Calculated properties

Formula	Space group	System	Theory	Computed energy gap E_g of the crystal forming the junction (spin-orbit interaction included) [eV]
layered hexagonal MgMoN2	-	plane: (1 1 0), donors: 5, acceptors: 5, bias: 0.3	HSE06 with spin-orbit coupling, on the junction's k-mesh	1.23
inverse spinel Zn2SnO4	Imma	-	HSE06 with spin-orbit coupling, on the junction's k-mesh	2.82